First-principles data

Q: What does PBE0+SOC give for CsGeO6I [P312, no. 149] (remark: without LO-TO splitting)?
A: The highest phonon wavenumber at q = 0 (without LO–TO splitting) is 734 cm⁻¹.

Q: What does mBEEF give for WTiMo2Te8 [Pmm2, no. 25] (P = 1.5 GPa)?
A: The density of states within about 0.4 eV of the Fermi energy is 0.412 states/eV per atom.

Q: What does r2SCAN meta-GGA give for Pd4S [P-421c] (+2% uniaxial strain along [110])?
A: The calculated Eg is 0.0 eV.

Task: estimate the HSE06 hybrid DFT result for Ga5P3Sb2 [R3m].
Answer: calculated Eg 0.4 eV

Q: What does r2SCAN meta-GGA give for B4P2AsSb [P-4m2, no. 115] (uniaxial [001] strain of -3%)?
A: The mean lateral strain ε_lat is 0.636 %.

Q: What does DFT-LDA give for Sb3AlN3P [P3m1, no. 156]?
A: The density of states within about 0.2 eV of the Fermi energy is 0.144 states/eV per atom.

Task: estimate the DFT (PBEsol) result for Mg4O3S [I-42m, no. 121] (P = 12 GPa).
Answer: volume 12 Å³ per atom

Task: estimate the PET-OMat-S (machine-learned potential) result for ScZr3 [P4/mmm, no. 123].
Answer: elastic constant C44 35.44 GPa, Poisson's ratio (Hill) 0.349, longitudinal sound speed in the polycrystalline material 4.340 km s⁻¹, polycrystalline transverse sound velocity 2.089 km s⁻¹ and ΘD (elastic) 244.4 K

Q: What does r2SCAN meta-GGA give for MgScIrSn [F-43m, no. 216]?
A: The volume is 18 Å³ per atom.

Task: estimate the r²SCAN+SOC result for Nb6InBi [Pm-3, no. 200].
Answer: density of states within about 0.4 eV of the Fermi energy 1.067 states/eV per atom and enthalpy of mixing ΔH_mix from the Pm-3n end members Nb3In and Nb3Bi 4.823 meV/atom

Task: estimate the PBEsol+D3(BJ) result for Cd2SnSiAsSb3 [P1, no. 1] (remark: doubtful: it includes the strain energy of another functional's geometry).
Answer: enthalpy of mixing ΔH_mix from the C2 end members Cd2Sn2AsSb3 and Cd2Si2AsSb3 2.191 meV/atom

Q: What does HSE12 give for TiNbZn2 [P4/mmm, no. 123]?
A: The calculated Eg is 0.0 eV.

Task: estimate the DFT (PBEsol) result for La2B3C [Imm2, no. 44].
Answer: ΘD (elastic) 592.8 K

Task: estimate the DFT (PBEsol) result for AgCu2SbTe4 [I-42m, no. 121] (-0.75% biaxial strain parallel to (110)).
Answer: min. optical phonon freq. at Γ (imag. as negative) 37.04 cm⁻¹

Q: What does r2SCAN meta-GGA give for MgZn5S2Se2Te2 [P1, no. 1]?
A: The relative permittivity εr (electronic contribution, averaged over directions) is 6.214 and the directionally averaged long-wavelength refractive index is 2.493.

Task: estimate the r²SCAN+rVV10 result for CaNi3ZnAl [P2/m, no. 10] (uniaxial [100] strain of -0.5%).
Answer: density of states within about 0.2 eV of the Fermi energy 0.535 states/eV per atom, E(ε) − E(0) 0.174 meV/atom and stress along the uniaxial loading direction (positive for tension) -0.738 GPa